First-principles data

| Crystal | Case | Method | Remark | Result |
|---|---|---|---|---|
| one boron atom introduced into the amorphous Ti60Ni40 structure | mean over cells, without zero-point energy | PBEsol on rescaled r2SCAN geometries | not checked against measurements; the chain of hops may not join up in DFT; a learned potential made the glass | activation energy of permeation (per atom, from α-rhombohedral B) 0.33 eV |
| aniline adsorbed on Ge(110), with one H on each top Ge atom | coverage 0.74 per nm², intact | RPBE-D3//r2SCAN+rVV10 | not checked against measurements | adsorption energy (negative if bound) -0.48 eV |